Task: estimate the r²SCAN+rVV10 result for the band of the O-H stretch of weakly hydrogen-bonded OH bonded to two Al (the lower in wavenumber of 2 such; one mode per cell) at the reacting site before the step O-SiMe3* + AlMe3 → O-AlMe2* + SiMe4 (earlier: SiMe3(NMe2) binds at O-H and loses NMe2 as HNMe2) on hydroxylated α-Al2O3(0001) with a bridging OH density of 15.3 nm⁻² (computational cell 1.4 nm² in area).
Answer: mean length of the stretching bonds 0.957 Å, Cartesian force constant between the bond's two atoms (along the bond) 50.4 eV/Å² and hydrogen-bond length from H to C 2.28 Å

Q: What does HSE06-D3(BJ)//r²SCAN+rVV10 give for the reaction NH3(g) → NH2* + H* (dissociative adsorption; NH2 goes to the Al atom and H to the N atom) at two top atoms that face each other across a trough (bare Al and bare N) on clean AlN(10-10) (1.23 nm² cell) (remark: r2SCAN+rVV10 missed its lab check on barriers)?
A: The activation barrier (from the adsorbed state) is 0.16 eV, the transition-state energy (relative to the separated reactants) is -1.80 eV and the reverse barrier is 0.30 eV.

Task: estimate the PBEsol result for a single Pt atom adsorbed on Si(111) with a monolayer of F (one atop each top-layer Si atom) (remark: the same calculation in r2SCAN+rVV10 missed its lab check on barriers; the adatom is metastable, as it's lower once it enters or rearranges the surface; it lies within the top layers, so is no ordinary adatom; the saddle lies beneath the surface; an idealized termination).
Answer: hopping diffusion barrier in the easiest direction 0.318 eV

Q: What does PBEsol give for the band of the antisymmetric deformation of CH3 bonded to three Mo (mixed with the umbrella of CH3 bonded to three Mo; the lower in wavenumber of 2 such; one mode per cell) at the reacting site after the step GaMe3 → GaMe2* + Me* on adsorbate-free Mo(110) (computational cell 1.1 nm² in area) (remark: not checked against measurements; the product may have lower forms)?
A: The infrared intensity (per cell, field normal to the surface) is 5.1 km/mol.